Task: estimate the HSE result for ordered Cd₀.₂Zn₀.₈Te₀.₈S₀.₂ [Imm2].
Answer: calculated min. direct gap 2.02 eV

Q: What does r2SCAN+U give for SnV3O8 [P1]?
A: The calculated min. direct gap is 1.02 eV.

Q: What does HSE give for Ge2Te3 [P1]?
A: The calculated min. direct gap is 1.80 eV.

Q: What does HSE give for BaZnCl4 [Pbcn]?
A: The calculated min. direct gap is 6.22 eV.